First-principles data

Task: estimate the DD-PBE0 on HSE06 geometries result for the point defect V(Ge) in rutile germania (charge -2, spin 1, about Ci symmetry, nucleus: O with 3 Ge at 1.88 to 1.93 Å, 2.48 Å from the atom with the most spin, mean of 2 alike).
Answer: Fermi contact hyperfine coupling a_iso of ¹⁷O -7.62 MHz, anisotropic ¹⁷O hyperfine coupling constant b (A∥ = a + 2b) -6.34 MHz, ¹⁷O quadrupole coupling constant 7.11 MHz and spin density integrated over the atom's Voronoi cell 0.067 electrons

Q: What does transition-state theory on ωB97M-V//r2SCAN+rVV10 give for tricarbonyl(trimethylenemethane)ruthenium adsorbed on a full inhibitor layer of acetylacetone (enol) (bound by Hacac + OH* → C5H7O2* + H2O; 2.0 per nm²), less one molecule per cell, on amorphous TiO2 with 4.1 OH per nm² (1.46 nm² cell) (remark: not checked against measurements; one patch of a glass that a learned potential made; with estimated vibrations)?
A: The activation energy of non-dissociative desorption at 250 °C (Arrhenius) is 0.74 eV, the base-10 logarithm of the rate constant for desorption of the intact molecule in s⁻¹ at 150 °C is 8.7, the base-10 logarithm of the rate constant for desorption of the intact molecule in s⁻¹ at 250 °C is 10.4 and the base-10 logarithm of the rate constant for desorption of the intact molecule in s⁻¹ at 350 °C is 11.6.

Q: What does GGA-PBEsol give for the band of the antisymmetric N-C stretch of CH3 bonded to N (mixed with the rock of CH3 bonded to N; one mode per cell) at the reacting site after the step O-H* + O-Hf(C5H5)(NMe2)2* → (O)2Hf(C5H5)(NMe2)* + HNMe2 (earlier: HfCp(NMe2)3 binds at O-H and loses NMe2 as HNMe2) on amorphous SiO2 with 4.1 OH/nm² (computational cell 1.5 nm² in area) (remark: such values missed their lab check in r2SCAN+rVV10; one small patch, and a learned potential made the glass; the product may have lower forms)?
A: The ω_harm is 1136 cm-1.

Task: estimate the PBE0-D3(BJ)/SMD//B3LYP-D4 with 12 explicit outer waters result for the reaction [RuF5(H2O)]⁻ + F⁻ ⇌ [RuF6]²⁻ + H2O in aqueous solution (remark: the same calculation in ωB97M-V/SMD missed its lab check; the method's mean absolute error on like measurements is 2.2 log units).
Answer: log10 K_assoc at T = 25 °C -2.8

Q: What does r²SCAN give for the point defect H(i) in alpha-gallium nitride (in the q = +1 charge state)?
A: The Bader atomic charge at a single N site (distance to defect centre: 1.0 Å) is -1.43 e, the Bader atomic charge at a single Ga site (distance to defect centre: 1.9 Å) is 1.55 e, the average partial charge from Bader analysis of 3 gallium atoms 2.4 Å away from the defect center is 1.63 e, the average partial charge from Bader analysis of 3 nitrogen atoms 2.7 Å away from the defect center is -1.60 e, the average partial charge from Bader analysis of 6 nitrogen atoms 3.3 Å away from the defect center is -1.61 e and the Bader atomic charge at a single Ga site (distance to defect centre: 3.4 Å) is 1.63 e.

Q: What does transition-state theory on rev-vdW-DF2//r2SCAN+rVV10 give for the reaction HfCl4 → HfCl3* + Cl* at a full inhibitor layer of acetylacetone (enol) (bound by Hacac → C5H7O2* + ½ H2; 2.4 per nm²) on Pt (111), bare (at a gas pressure of 10 Pa, in a 1.67 nm² simulation cell) (remark: not checked against measurements; with estimated vibrations)?
A: The log10 of the forward rate constant from the adsorbed state (s⁻¹) at 250 °C is 5.2.

Q: What does RPBE//r2SCAN+rVV10 give for the reaction Sn* + 2 BBr3(g) → [2 B in Sn's place, with 2 Br adsorbed]* + SnBr4(g) at a top Sn atom (originally bonded to 5 O) on bare r-SnO2(110) (r = rutile) (periodic surface cell, 1.29 nm² in area) (remark: not checked against measurements; sensitive to the slab's thickness)?
A: The conversion reaction energy is -4.49 eV.

Q: What does B3LYP-D4/C-PCM give for the second transition state in the aqueous cleavage of the Si-O bond of Si-OH at a corner of the cage Si4O6, whose other corners bear H (a cluster model of SiO2) by HF (3 further explicit waters, etchant at 1 mol/L, associative path; at this point: H transfer)?
A: The d(Si–O) for the bond to the leaving group is 1.785 angstrom and the abs(ν_imag) is 504 cm-1.

Task: estimate the ωB97X-D3(BJ) result for the gas-phase oxidative addition Rh(hfac)(CO)2 + SiH4 → RhH(SiH3)(hfac)(CO)2 (hfac: hexafluoroacetylacetonate).
Answer: q(Rh) (Hirshfeld, product) 0.29 e

Task: estimate the optB88-vdW//r2SCAN+rVV10 result for the reaction Ru(tmm)(CO)3 → Ru(tmm)(CO)2* + CO (Ru(tmm)(CO)3 = tricarbonyl(trimethylenemethane)ruthenium) at a full inhibitor layer of trimethoxy(propyl)silane (bound by Si(nPr)(OMe)3 + H* → SiC5H13O2* + CH4O; 1.8 per nm²) on TiN(111) + 1 ML O (next-layer N sites) + 1/3 ML H (on O) (1.62 nm² of surface per supercell) (remark: not checked against measurements; from a constrained structure, not a true saddle).
Answer: apparent barrier (transition state vs. separated reactants) 1.32 eV, ETS − EIS, with the adsorbed state as initial state (IS) 2.10 eV and ΔETS, inhibited minus uninhibited surface, each at its best site 0.41 eV

Q: What does r2SCAN+rVV10 give for isolated Li atom on substrate-free 1H-WSe2 single layer with two side-by-side through-thickness Se divacancies (remark: not checked against measurements; assumes that the spin changes freely)?
A: The out-of-plane migration barrier through the layer from the landing site is 1.28 eV.

Task: estimate the r²SCAN result for an O atom (bonded to 1 In and 2 Ga; 2.70 Å from the defect) at an O vacancy holding one H (charge +1; as H on metal; the missing O was bonded to 2 In and 2 Ga; nearest metals In at 2.0 Å, Ga at 2.3 Å, In at 2.3 Å, Ga at 2.4 Å and In at 2.9 Å) in amorphous multicomponent oxide with In, Ga and Zn cations in a mole ratio of 3:2:1 (remark: not checked against measurements; a learned potential made the glass; without the cell's charged background, about 0.2 eV higher per unit of positive charge; with the core hole its sign may differ).
Answer: initial-state O 1s binding energy relative to the average for oxygen in the defect-free film 0.23 eV and initial-state O 1s core-level shift (CLS) from the same atom's binding energy in the pristine structure 0.36 eV